LDA run on GaB5N4As2 (space group No. 156) (remark: doubtful) finished: electronic DOS in a window of about ±0.4 eV centered on the Fermi energy = 0.106 states/eV per atom
PBE run on TaAsO (space group C2/m) finished: electronic DOS in a window of about ±0.4 eV centered on the Fermi energy = 0.282 states/eV per atom
GFN1-xTB (tight binding) run on Ge11Sn (space group No. 8) finished: electronic DOS in a window of about ±0.4 eV centered on the Fermi energy = 0.076 states/eV per atom
r²SCAN run on beta-disilver telluride (space group No. 14), +0.8% equibiaxial strain in (010) (remark: doubtful) finished: electronic DOS in a window of about ±0.4 eV centered on the Fermi energy = 0.041 states/eV per atom
PBEsol run on Ag4Ga7Al (space group Amm2) finished: electronic DOS in a window of about ±0.4 eV centered on the Fermi energy = 0.322 states/eV per atom
LDA run on RuCo3Si8 (space group No. 12) finished: electronic DOS in a window of about ±0.4 eV centered on the Fermi energy = 0.438 states/eV per atom
PBE run on CoNi3Si8 (space group No. 65), +2% equibiaxial strain in (001) finished: electronic DOS in a window of about ±0.4 eV centered on the Fermi energy = 0.243 states/eV per atom, strain-induced change in total energy = 8.995 meV per atom, avg. in-plane stress (+ = tension) = 5.364 GPa
PBE+D3(BJ) run on Ca2Cu6P5 (space group I4/mmm), +2% biaxial strain in the (001) plane finished: electronic DOS in a window of about ±0.4 eV centered on the Fermi energy = 0.204 states/eV per atom
WC run on WNbSi4 (space group No. 141) finished: electronic DOS in a window of about ±0.4 eV centered on the Fermi energy = 0.272 states/eV per atom
PBE+D3(BJ) run on ordered TiS0.4Se1.6 (space group No. 164), constrained to the Hf5S2Se8 lattice (remark: doubtful) finished: electronic DOS in a window of about ±0.4 eV centered on the Fermi energy = 0.324 states/eV per atom
PBE run on Y5Pt2Bi (space group I4/mcm), on the lattice of Y5Ni2Bi (remark: doubtful: the average over energy may be far from the value at the Fermi level itself, and can even change the other way) finished: electronic DOS in a window of about ±0.4 eV centered on the Fermi energy = 0.898 states/eV per atom
PBEsol run on Ru3Co2NiAl6 (space group No. 65), constrained to the Ru3NiPt2Al6 lattice finished: electronic DOS in a window of about ±0.4 eV centered on the Fermi energy = 0.673 states/eV per atom
PBEsol run on Fe8PtNi3 (space group No. 164), uniaxial strain ∥ [0001]: +0.75% finished: electronic DOS in a window of about ±0.4 eV centered on the Fermi energy = 1.120 states/eV per atom, degree of spin polarisation around EF = -45.77 %, maximum atom-resolved spin moment = 2.628 μ_B, strain-induced change in total energy = 0.461 meV per atom, σ (uniaxial, tension positive) = 2.231 GPa
r2SCAN+SOC run on ReMoO6 (space group No. 129) finished: electronic DOS in a window of about ±0.4 eV centered on the Fermi energy = 0.174 states/eV per atom
LDA run on SnGeGaSb3Te8 (space group No. 6) finished: electronic DOS in a window of about ±0.4 eV centered on the Fermi energy = 0.401 states/eV per atom
PBEsol run on Te3MoO12 (space group No. 25) finished: electronic DOS in a window of about ±0.4 eV centered on the Fermi energy = 0.150 states/eV per atom
PBE run on SbB7N8 (space group No. 187) finished: electronic DOS in a window of about ±0.4 eV centered on the Fermi energy = 0.104 states/eV per atom
revPBE run on CuO (space group Fm-3m) finished: electronic DOS in a window of about ±0.4 eV centered on the Fermi energy = 0.729 states/eV per atom
PBE run on ZrRu6Ge3Si3 (space group No. 187), constrained to the ZrCo6Ge3Si3 lattice finished: electronic DOS in a window of about ±0.4 eV centered on the Fermi energy = 0.780 states/eV per atom
PBE run on ordered CuS0.5Se0.5 (space group No. 156) finished: electronic DOS in a window of about ±0.4 eV centered on the Fermi energy = 0.357 states/eV per atom
PBEsol run on Ca3LaTaAl3O12 (space group Amm2), on the lattice of Sr3LaTaAl3O12 finished: electronic DOS in a window of about ±0.4 eV centered on the Fermi energy = 0.245 states/eV per atom
LDA run on HfTaO4 (space group No. 14) (remark: doubtful) finished: electronic DOS in a window of about ±0.4 eV centered on the Fermi energy = 0.434 states/eV per atom
PBE run on Cu2NiO4 (space group No. 74) finished: electronic DOS in a window of about ±0.4 eV centered on the Fermi energy = 0.690 states/eV per atom
PBEsol run on CrN (chromium(III) nitride) (space group No. 139), +3.6% shear, axes [100] and [001] (remark: doubtful) finished: electronic DOS in a window of about ±0.4 eV centered on the Fermi energy = 0.651 states/eV per atom
PBE run on ZrTiCr2Fe2 (space group No. 38), -1% equibiaxial strain in (010) finished: electronic DOS in a window of about ±0.4 eV centered on the Fermi energy = 1.089 states/eV per atom, degree of spin polarisation around EF = -0.95 %, maximum atom-resolved spin moment = 1.224 μ_B, strain-induced change in total energy = 2.336 meV per atom, avg. in-plane stress (+ = tension) = -2.686 GPa
WC run on Be12Ti (space group I4/mmm) finished: electronic DOS in a window of about ±0.4 eV centered on the Fermi energy = 0.219 states/eV per atom
LDA run on YAl2BN4 (space group No. 38) finished: electronic DOS in a window of about ±0.4 eV centered on the Fermi energy = 0.113 states/eV per atom
PW91 run on SiGe2Sb4 (space group No. 11) finished: electronic DOS in a window of about ±0.4 eV centered on the Fermi energy = 0.342 states/eV per atom
PBEsol run on Ag6AsPO8 (space group No. 195), at 12 GPa (remark: doubtful) finished: electronic DOS in a window of about ±0.4 eV centered on the Fermi energy = 0.077 states/eV per atom
PBEsol run on Fe7Co4Ni3 (space group No. 123), at 4 GPa finished: electronic DOS in a window of about ±0.4 eV centered on the Fermi energy = 1.055 states/eV per atom, degree of spin polarisation around EF = -67.16 %, maximum atom-resolved spin moment = 2.694 μ_B
PBEsol run on Nb3CS2 (space group P-3m1) finished: electronic DOS in a window of about ±0.4 eV centered on the Fermi energy = 0.708 states/eV per atom
PBEsol run on VNbO4 (space group No. 113), -1.6% equibiaxial strain in (110) finished: electronic DOS in a window of about ±0.4 eV centered on the Fermi energy = 0.372 states/eV per atom, degree of spin polarisation around EF = 64.41 %, maximum atom-resolved spin moment = 1.580 μ_B, strain-induced change in total energy = 10.80 meV per atom, avg. in-plane stress (+ = tension) = -10.01 GPa